PBEsol on HSE06 geometries gives an indium–manganese defect pair (In_Ga–Mn_Ga) in GaN (charge +1, spin 3/2, about C1 symmetry, nucleus: Ga with 4 N at 1.93 to 1.99 Å, 3.21 Å from the atom with the most spin) a ⁶⁹Ga quadrupole coupling constant of 12.1 MHz and an integrated spin magnetization in the atom's Voronoi volume of 0.017 electrons.